DFT results

Crystal, Space group, Case, Theory, Remark, Result
orthorhombic WTiIr₂O₈, "Immm, no. 71", "(010) slab, 9.7 Å film", r2SCAN meta-GGA, -, density of states within about 0.2 eV of the Fermi level 0.650 states/eV per atom
Al, Fm-3m, -, r2SCAN+D3(BJ), -, density of states within about 0.2 eV of the Fermi level 0.342 states/eV per atom; mean Fermi velocity 15.46 10⁵ m/s
rhombohedral Hf₄C₃N, "R3̄m, no. 166", "(112̄0) slab, 6.6 Å film", DFT-LDA, -, density of states within about 0.2 eV of the Fermi level 0.334 states/eV per atom
orthorhombic Ti₂TaAl₃, "Pmmm, no. 47", "(110) slab, 4.6 Å film", optB86b-vdW, -, density of states within about 0.2 eV of the Fermi level 1.404 states/eV per atom
MoRu3, P63/mmc, -, DFT-LDA, -, density of states within about 0.2 eV of the Fermi level 0.952 states/eV per atom
L12 Pt3Fe, Pm-3m, "(111) surface, 8.9 Å film", DFT (PBEsol), not the ground state; doubtful, density of states within about 0.2 eV of the Fermi level 1.045 states/eV per atom
mitrofanovite Pt3Te4, R-3m, "(10-11) surface, 10.3 Å film", DFT (PBE), -, density of states within about 0.2 eV of the Fermi level 0.526 states/eV per atom
HfMoCN, P3m1, -, DFT-LDA, -, density of states within about 0.2 eV of the Fermi level 0.350 states/eV per atom; mean Fermi velocity 3.622 10⁵ m/s
Ti2GaSeS2, C2, -, DFT (PBEsol), -, density of states within about 0.2 eV of the Fermi level 0.650 states/eV per atom
ZrGa2-type TiAl₂, -, "(100) slab, 5.9 Å film", DFT (PBE), -, density of states within about 0.2 eV of the Fermi level 0.700 states/eV per atom
rock-salt ScN, Fm-3m, -, DFT (PBE), -, density of states within about 0.2 eV of the Fermi level 0.025 states/eV per atom
PtCdSb3, I4mm, "sheet, 1 layer", DFT (PBE), -, density of states within about 0.2 eV of the Fermi level 0.469 states/eV per atom
1T-TiSe₂, -, "2D sheet, 2 layers", DFT-LDA, -, density of states within about 0.2 eV of the Fermi level 0.302 states/eV per atom
orthorhombic PdNiSi₂, "Pmc2₁, no. 26", "(010) slab, 11.7 Å film", DFT (PBE), -, density of states within about 0.2 eV of the Fermi level 0.454 states/eV per atom
orthorhombic Pt₅NiSi₃, "Amm2, no. 38", "(010) slab, 11.3 Å film", DFT (PBEsol), -, density of states within about 0.2 eV of the Fermi level 0.273 states/eV per atom
tetragonal RuCuAl₄, "I422, no. 97", "(100) slab, 5.9 Å film", DFT (PBEsol), -, density of states within about 0.2 eV of the Fermi level 0.705 states/eV per atom